DFT results

Formula	Space group	Method	Remark	Result
Y2Pd3GaGe4	P-4m2	r2SCAN	-	enthalpy of formation -0.7 eV atom⁻¹
SnTe2	Pbca	r2SCAN+rVV10	-	ε″ (interband, 3 eV) 16; ε″ (interband, 5 eV) 7.9
Sr2CuWO6	C2/m	r2SCAN shifted to the HSE06 gap	-	static refractive index n(0) 2.08; ion-clamped dielectric constant 4.33; n(589 nm) 2.14; zero-frequency electronic birefringence Δn(0) 0.135; birefringence at 589 nm 0.165; Abbe number 26
KCaPmBr6	P-31c	HSE06	4f levels left out	calculated smallest direct gap 5.55 eV
Rb2AcUS4	P2/m	r2SCAN+rVV10	-	n(U 5f) per atom summed over filled states 3.2; occupied U 5f band center relative to the valence band maximum -0.37 eV; n(S 3p) per atom summed over filled states 4.8; occupied S 3p band center relative to the valence band maximum -3.61 eV
Gd2(CN2)NI	Cmmm	r2SCAN	-	absolute local spin moment on Gd including SOC 6.82 μ_B
ScZr12In3	P4/mmm	r2SCAN	-	EFG tensor eigenvalue Vzz for Sc -1.19 ×10²¹ V/m²; quadrupole asymmetry parameter for scandium 0.00; magnitude of the Sc quadrupole coupling constant 6.34 MHz; Sc NQR frequency ν_NQR (highest line) 1.36 MHz
LaTeF	P4/nmm	HSE06	-	calculated energy band gap 1.3 eV
Ba4AsOTe	Cmcm	r2SCAN+rVV10	-	bandwidth of hyperbolic dispersion 0.00 eV; average interband ε₂ between 800 and 2500 nm 5.4
MnNi6Al5	Cmmm	r2SCAN	-	largest spin magnetic moment in an atom-centered sphere 3.68 μ_B
Tl4NpO5	I4/m	r2SCAN	-	cell volume per atom 19 Å³/atom
CsZnCrSe3	P21/m	r2SCAN+rVV10	-	effective density of states in the valence band at 300 K 4.4e+19 per cm³; energy offset ΔE to the next same-spin valence band 0.09 eV; energy separation between the spin-up and spin-down valence-band maxima 0.15 eV
K2Cd3F8	C2/m	r2SCAN	-	E(VB) − E(VB−1) 0.09 eV
Ga2TeSe2	Cc	r2SCAN+rVV10	-	average QTAIM charge of Ga 0.94 e; average QTAIM charge of Te -0.42 e; average QTAIM charge of Se -0.73 e
C20H28CuN10O8	P-1	r2SCAN+rVV10	-	NN C–H separation 1.08 Å; NN O–N separation 1.25 Å; NN C–N separation 1.33 Å; NN C–O separation 1.41 Å; NN Cu–N separation 1.99 Å
C12H17Cl2N2O3Re	P1	r2SCAN+rVV10	-	E_above_hull 182 meV per atom; crystal binding energy relative to isolated atoms 4.69 eV atom⁻¹; mass per unit volume 2.15 g cm⁻³; ΔHf (incl. SOC) -0.335 eV atom⁻¹